Computed values

Calculations on a neutral Pd vacancy (V_Pd) in Bi2Pd3S2 in I213 (28 atoms per supercell, pure elements as reference) with PET-MAD-S 1.6 (machine-learned potential) yield a formation energy of 1.09 eV.
With MACE-MPA-0 (machine-learned potential), we obtain for a Zr-on-Pb substitution (Zr_Pb) in PbSe2 in I4/mcm (1/8 substitution) a ΔE_sub of -2.17 eV.